Computed values

Q: What does r²SCAN+rVV10 give for C₈H₁₅Cl₃HgN₂ (Cc)?
A: The field gradient Vzz (Hg) is 27.1 ×10²¹ V/m², the field gradient's asymmetry (Hg) is 0.47, the quadrupole coupling size (Hg) is 254 MHz and the highest NQR line (Hg) is 131 MHz.

Task: estimate the r²SCAN+rVV10 result for CsKAuP (P2₁/m).
Answer: field gradient Vzz (Au) -59.9 ×10²¹ V/m², field gradient's asymmetry (Au) 0.06, quadrupole coupling size (Au) 792 MHz and highest NQR line (Au) 396 MHz

Task: estimate the r2SCAN result for Y₂Ir₂Si₂C (C2/m).
Answer: field gradient Vzz (Ir) -9.39 ×10²¹ V/m², field gradient's asymmetry (Ir) 0.76, quadrupole coupling size (Ir) 185 MHz and highest NQR line (Ir) 101 MHz

Q: What does r2SCAN give for Nb₂RuIr₅ (Pbam)?
A: The field gradient Vzz (Ru) is -2.04 ×10²¹ V/m².

Q: What does r²SCAN+rVV10 give for Gd4OsCl4 (C2/c)?
A: The field gradient Vzz (Os) is 14.4 ×10²¹ V/m², the field gradient's asymmetry (Os) is 0.12, the quadrupole coupling size (Os) is 300 MHz and the highest NQR line (Os) is 150 MHz.

Q: What does r2SCAN give for IrInSn₂ (Cmcm)?
A: The field gradient Vzz (Ir) is -3.73 ×10²¹ V/m², the field gradient's asymmetry (Ir) is 0.80, the quadrupole coupling size (Ir) is 73.7 MHz and the highest NQR line (Ir) is 40.6 MHz.

Task: estimate the r2SCAN result for CsHgAsO₄ (P1̄).
Answer: field gradient Vzz (Hg) -44.8 ×10²¹ V/m² and field gradient's asymmetry (Hg) 0.48

Q: What does r2SCAN give for Y₂ZrRhPt₂Zn₃ (Amm2)?
A: The field gradient Vzz (Pt) is 20.6 ×10²¹ V/m² and the field gradient's asymmetry (Pt) is 0.95.

Q: What does r2SCAN give for Y₅Rh₂Ir (Pbam)?
A: The field gradient Vzz (Ir) is -25.8 ×10²¹ V/m², the field gradient's asymmetry (Ir) is 0.98, the quadrupole coupling size (Ir) is 508 MHz and the highest NQR line (Ir) is 292 MHz.

Task: estimate the r2SCAN result for TiRh₂Pt (P4/mmm).
Answer: field gradient Vzz (Pt) -6.38 ×10²¹ V/m² and field gradient's asymmetry (Pt) 0.00

Task: estimate the r²SCAN+rVV10 result for Cs₃Hg₂CdCl₉ (P3̄m1).
Answer: field gradient Vzz (Hg) -0.20 ×10²¹ V/m², field gradient's asymmetry (Hg) 0.00, quadrupole coupling size (Hg) 1.88 MHz and highest NQR line (Hg) 0.938 MHz

Task: estimate the r2SCAN result for LaYAuSi3 (Fmmm).
Answer: field gradient Vzz (Au) 9.71 ×10²¹ V/m², field gradient's asymmetry (Au) 0.25, quadrupole coupling size (Au) 128 MHz and highest NQR line (Au) 64.9 MHz

Task: estimate the r²SCAN+rVV10 result for AuSbSe (Cm).
Answer: field gradient Vzz (Au) 27.0 ×10²¹ V/m², field gradient's asymmetry (Au) 0.01, quadrupole coupling size (Au) 357 MHz and highest NQR line (Au) 179 MHz

Q: What does r2SCAN give for HfPt₂Cu (Pmmn)?
A: The field gradient Vzz (Hf) is 9.71 ×10²¹ V/m², the field gradient's asymmetry (Hf) is 0.10, the quadrupole coupling size (Hf) is 791 MHz, the highest NQR line (Hf) is 169 MHz, the field gradient Vzz (Pt) is -10.8 ×10²¹ V/m² and the field gradient's asymmetry (Pt) is 0.38.

Task: estimate the r2SCAN result for LaScAu (P4/nmm).
Answer: field gradient Vzz (La) 0.26 ×10²¹ V/m², quadrupole coupling size (La) 1.29 MHz and highest NQR line (La) 0.277 MHz

Q: What does r2SCAN give for Pd₅Au₂In (I4/mmm)?
A: The field gradient Vzz (Au) is 0.74 ×10²¹ V/m², the field gradient's asymmetry (Au) is 0.00, the quadrupole coupling size (Au) is 9.83 MHz and the highest NQR line (Au) is 4.92 MHz.